DFT results

CaGe2PdPt in I-4m2, (100) facet, 8.6 Å film by HSE12s+SOC (remark: doubtful: it includes the strain energy of another functional's geometry) → surface energy 0.95 J/m2